Calculations on H at the grain boundary of a Σ7 (321)[1̄11] symmetric tilt bicrystal of fcc Cu (1.05 solute atoms per nm²) with RPBE (remark: the same calculation in r2SCAN missed its lab check) yield an energy change on moving the solute from its most stable bulk Cu site to the most stable segregation site (negative if bound) of -0.12 eV.